[DD-PBE0 on HSE06 geometries] bixbyite indium oxide, Zn dopant on an In site next to a Ti dopant on an In site, charge +1, spin 1/2, on the In site with 6 O at a mean 2.19 Å and the In site with 6 O at a mean 2.19 Å, about C1 symmetry, nucleus: In with 6 O at 2.12 to 2.29 Å, 4.79 Å from the atom with the most spin (remark: a lower, rearranged state exists; the isotropic part lacks core polarization): indium-115 isotropic HFC constant = -43.7 MHz, axial hyperfine parameter b for indium-115 (with A∥ = a + 2b) = 1.62 MHz